Calculated properties

Calculations on Ca4 Cl1 I1 N2 (No. 187) (at p = 8 GPa) with HSE06 (remark: without LO-TO splitting) yield a top optical phonon of 547 cm-1.

With SevenNet-0 (machine-learned potential), we obtain for Mn2Ge (P63/mmc) (-1% biaxial strain in the (0001) plane) (remark: without LO-TO splitting) a top optical phonon of 240 cm-1.

Calculations on K1 Rh1 Se2 (No. 160) (ε_biax = -1.5% in the (0001) plane) with PET-OMAD-S (machine-learned potential) (remark: without LO-TO splitting) yield a top optical phonon of 242 cm-1.

Calculations on Cu1 Ga1 Mg1 (No. 107) (lattice parameters set to MgPdGa values) with HSE06 yield a density of states within about 0.2 eV of the Fermi level of 0.274 states/eV per atom and a mean Fermi velocity of 10.59 10⁵ m/s.

With SCAN, we obtain for Fe1 Ga1 Mn1 Ni1 (No. 216) (at p = 10 GPa) a volume of 11.0 Å³/atom.

Calculations on Ag1 Au1 Br2 Cl2 (No. 2) with rVV10 yield a shear modulus (Hill average) of 7.44 GPa, a Young's modulus (Hill average) of 20.15 GPa, a highest zone-centre vibration of the computed cell of 308.4 cm⁻¹, an energy of mixing from AgAuCl4 and AgAuBr4 in the C2/c structure of 2.392 meV/atom and a Poisson's ratio (Hill average) of 0.353.

With OFR2, we obtain for As1 Nb3 Sb3 Ta1 (No. 25) a volume of 20.0 Å³/atom.

With PBEsol, we obtain for InAlTe2 (C2/m) a mean electron mass of 0.27 m_e.

With r2SCAN+rVV10, we obtain for Hg2 Mg1 Se2 Te1 (No. 44) a mean electron mass of 0.05 m_e.

With PBEsol, we obtain for N4 Ta1 Ti1 Zr2 (No. 25) (lattice parameters set to HfZr₂TiN₄ values) an electron-phonon coupling constant λ of 0.461 and an electrons' mean free path at 300 K of 5.991 nm.

With SG4, we obtain for Cd2 N2 Zr1 (No. 164) a volume of 14.5 Å³/atom.

With PET-OMAD-S (machine-learned potential), we obtain for NaLiTa2S4 (P-3m1) a bulk modulus of 81 GPa.